DFT results

Compound; Space group; Method; Result
orthorhombic WCrP₂; Pmc2₁; r2SCAN meta-GGA; "V_zz(W) 18.7 ×10²¹ V/m²; W-site field-gradient asymmetry parameter 0.32; V_zz(Cr) -2.69 ×10²¹ V/m²; Cr-site field-gradient asymmetry parameter 0.91; size of the Cr NMR quadrupolar coupling C_Q 9.76 MHz; highest-frequency Cr NQR line 5.52 MHz"
Sc4Zn2In5; P2/m; r2SCAN meta-GGA; "d_NN(Zn–Zn) 2.52 Å; nearest-neighbour Zn–In distance 2.80 Å; nearest-neighbour Sc–Zn distance 2.84 Å; d_NN(In–In) 3.01 Å"
orthorhombic Hf₃Ir₂Zn; Cmmm; r2SCAN meta-GGA; "DOS at E_F with SOC 0.61 per eV per atom; cohesive energy with SOC 6.13 eV per atom"
orthorhombic Sm₃NS₃; Pnma; r2SCAN meta-GGA; "nearest-neighbour Sm–N distance 2.23 Å; nearest-neighbour Sm–S distance 2.78 Å"
Cs2CdBr4; Pnma; r²SCAN+rVV10 shifted to the HSE06 gap; "static index of refraction (electronic only) 1.74; electronic dielectric constant 3.02; RI at 589 nm 1.77; zero-frequency electronic birefringence Δn(0) 0.030; birefringence (λ = 589 nm) 0.033; Abbe's number 31"
monoclinic Sc₃Cu₄Zn₂; C2/m; r2SCAN meta-GGA; "V_zz(Zn) 7.81 ×10²¹ V/m²; Zn-site field-gradient asymmetry parameter 0.23; size of the Zn NMR quadrupolar coupling C_Q 23.0 MHz; highest-frequency Zn NQR line 6.84 MHz"
rhombohedral Na₂TlAsCl₆; R3; HSE06 hybrid DFT; computed E_g 3.8 eV
tetragonal Sc₂HfGa₂; P4/mbm; r2SCAN meta-GGA; average volume per atom 20 Å^3/atom
CaNiSn4; Cmcm; r2SCAN meta-GGA; "R(450 nm) 63 %; R(550 nm) 64 %; R(633 nm) 66 %; R(650 nm) 66 %"
Mg3HfCo8; R3m; r2SCAN meta-GGA; average volume per atom 13 Å^3/atom
Nb3N; Pnma; r2SCAN meta-GGA; "R(450 nm) 56 %; R(550 nm) 57 %; R(633 nm) 59 %; R(650 nm) 59 %"
monoclinic Fe(OH)Br; C2/m; r²SCAN+U+rVV10; "mean Bader atomic volume of iron 11.0 Å3; mean Bader atomic volume of oxygen 14.2 Å3; mean Bader atomic volume of hydrogen 2.5 Å3; mean Bader atomic volume of bromine 31.2 Å3"
triclinic BiZrO₄; P-1; r2SCAN meta-GGA; "elastic constant C44 32.4 GPa; elastic constant C55 62.2 GPa; elastic constant C66 55.1 GPa; elastic constant C14 38.2 GPa; elastic constant C15 2.6 GPa; elastic constant C16 0.7 GPa"
orthorhombic In₃Ga₈; Immm; r2SCAN meta-GGA; formation energy per atom 0.1 eV per atom
orthorhombic Y₇Ir₂Te₂; Imm2; r2SCAN meta-GGA; "wavelength of the reflectance dip 500 nm; R at the reflectance dip 35 %"
CsRb3Os2O8; P-3m1; HSE06 hybrid DFT; "max. abs. magnetic moment per Os atom (within atomic spheres) 0.70 μ_B; max. abs. magnetic moment per O atom (within atomic spheres) 0.17 μ_B"